First-principles data

BaSn2 (I41/amd, no. 141); r2SCAN meta-GGA; interband contribution to ε2 at 3 eV 12; interband contribution to ε2 at 5 eV 6.7
Mg12Ga6Al (R-3, no. 148); r2SCAN meta-GGA; bare intraband plasma frequency ħω_p 5.37 eV; lowest plasmon energy 12.62 eV; localised surface plasmon Q factor (−ε1/ε2) for 633 nm light 1.6; percentage of solar radiation absorbed by an opaque slab 15 %; visible transmittance T_vis at a film thickness of 10 nm 14 %; spectral extent of optical hyperbolicity 0.00 eV
Zr3TeBr7 (P3m1, no. 156); r²SCAN+rVV10; electron density-of-states effective mass 5.1 m_e; CB effective density of states at 300 K 2.9e+20 cm^-3; ΔE to next CB (same spin) 0.23 eV; effective mass of a hole (m*h) 8.4 m_e; density-of-states mass md* for holes 7.0 m_e; effective density of states at the valence band edge at 300 K 4.7e+20 cm^-3
PrOsH5 (Cmcm, no. 63); HSE06 hybrid DFT (remark: 4f levels left out); theoretical direct band gap 2.54 eV; theoretical band gap in the presence of spin-orbit coupling 2.39 eV; theoretical min. direct gap (incl. SOC) 2.46 eV
ordered SrCuSb0.5P0.5 (P-6m2, no. 187); r2SCAN meta-GGA; E_form -0.84 eV per atom
Ti2CuZn6 (Cmmm, no. 65); r2SCAN meta-GGA; number of 3d electrons per titanium atom in filled states 3.2; titanium 3d band centre (filled states only, Fermi level at zero) -1.24 eV; number of 3d electrons per copper atom in filled states 9.8; copper 3d band centre (filled states only, Fermi level at zero) -3.36 eV; number of 3d electrons per zinc atom in filled states 10; zinc 3d band centre (filled states only, Fermi level at zero) -7.49 eV
PtAu3 (R-3m); r2SCAN meta-GGA; E_form 0.01 eV per atom
Ag2HfSn (P4/mmm, no. 123); r2SCAN meta-GGA; first-neighbor distance r(Ag–Ag) 2.92 Å; dNN(Hf–Sn) 2.92 Å